DFT results

compound, symmetry, system, method, remark, ionization energy [eV]
RbKMnF6, F-43m, "(110) surface, 8.8 Å film", r²SCAN, -, 8.06
CsAuTeSe2, C2/c, "(001) surface, 10.9 Å film", GGA-PBEsol, -, 4.86
Mg₂Cd₂STe₃(010) surface, Cm, film thickness 8.9 Å, r2SCAN+D4, -, 5.93
Cd₃Hg₂SeTe₄(100) surface, Imm2, film thickness 9.1 Å, r²SCAN, -, 5.40
BeGeN₂(100) surface, Pna2₁, film thickness 12.9 Å, GGA-PBEsol, -, 5.56
GeSi₅(101̄1) surface, R32, "slab thickness 11.1 Å, H-passivated", HISS, -, 5.26
ScCuOS(100) surface, P4/nmm, film thickness 12.6 Å, r²SCAN, -, 4.45
AgInSe₂, -, "(112̄0) surface slab, ~9 Å thick, indexed on the ordered crystal's axes, outermost Se replaced by S", HISS, -, 6.37
Ba3CrN3, P63/m, "(0001) surface, 10.8 Å film", HSE, doubtful: this k-mesh is coarse for a metal, 2.09
SrAuBi(110) surface, F4̄3m, film thickness 7.5 Å, GGA-PBEsol, -, 3.91
stannite Cu₂CdSiTe₄(100) surface, -, film thickness 15.2 Å, r²SCAN, -, 5.42
InAl₅As₆(100) surface, C2, film thickness 12.2 Å, HSEsol, -, 5.79